Simulation summary

- Cu2GeTe3 in Cm: SOGGA11 density of states N(E) averaged over approximately EF ± 0.4 eV 0.403 states/eV per atom